DFT results

compound  space group  system  method  remark  result
AlB3N4  P-43m  substitutional Si impurity at the B site, 1 in every 12 substituted  HSE06 hybrid DFT  -  calculated maximum gap around the Fermi energy 4.573 eV; calculated energy gap between occupied and unoccupied states 0.000 eV
La2Cu3Ga6  P-62m  -  DFT (PBEsol)  -  ΔEf -0.43 eV per atom
ZrY2Sb3  I4/mmm  -  DFT-LDA  -  DOS near EF (about ±0.4 eV) 0.408 states/eV per atom
PtVTi2  Ama2  -  DFT (PBEsol)  -  DOS near EF (about ±0.4 eV) 0.935 states/eV per atom; Hill shear modulus 93.25 GPa; Hill-averaged Young's modulus 241.1 GPa; maximum phonon frequency at Γ (simulation cell) 346.8 cm^-1; energy relative to the composition-weighted average of Ti3Pt and V3Pt in their Pm-3n forms -15.31 meV per atom; polycrystalline Poisson's ratio ν (Hill average) 0.293
Hf2S2SeTe  P1  neutral Se vacancy (site 2 of 2), 24-atom cell, from the pure elements  HSE06+D3(BJ)  doubtful: it includes the strain energy of another functional's geometry  defect formation energy 4.47 eV
WCaO4  I4_1/amd  (100) surface, film thickness 3.7 Å  HISS  doubtful: it includes the strain energy of another functional's geometry  specific surface energy 0.43 J/m^2
Al8CuPt2Ru  P422  neutral Ru on the Pt site (next to 8 Al and 2 Cu), periodic cell with 24 atoms  r2SCAN meta-GGA  -  mean outward displacement of first-shell atoms from the defect site -0.039 Å; displacement d_max of the most displaced host atom 0.075 Å
Mg2Cd3SSe4  R3m  (11-20) surface, 6.3 Å film  DFT (PBEsol)  -  specific surface energy 0.44 J/m^2